{"compound": "single Co adatom on Cu(111) with 0.25 ML In substituted into the top layer", "method": "PBEsol", "remark": "the same calculation in r2SCAN+rVV10 missed its lab check on metal adatoms; the added element's arrangement is assumed", "adsorption energy from the free atom (negative if bound) [eV]": -3.748}
{"compound": "single Co adatom on Ru(0001) with 0.25 ML Si substituted into the top layer", "method": "RPBE", "remark": "the same calculation in r2SCAN+rVV10 missed its lab check on metal adatoms; the added element's arrangement is assumed", "adsorption energy from the free atom (negative if bound) [eV]": -3.511}
{"compound": "a single Mo adatom on Mo(110) with Zn in a quarter of its top layer", "method": "PBEsol", "remark": "the same calculation in r2SCAN+rVV10 missed its lab check on metal adatoms; the added element's arrangement is assumed", "adsorption energy from the free atom (negative if bound) [eV]": -5.807}